DFT results

Within HSE06, SiGe (P3m1) is found to have a calculated E_gap of 1.05 eV. Measurements on Si0.5Ge0.5 (alloy, amorphous) find an optical gap of 1.45 eV (film, hydrogenated a-Si,Ge:H, about 50 at.% Ge, glow discharge, Tauc plot).

Within r²SCAN, a (101)-oriented film of BaCu2As2 (roughly 8 angstroms thick, using the ordered phase's crystallographic axes, outermost arsenic atoms replaced by bismuth) is found to have a calculated E_gap of 0.00 eV.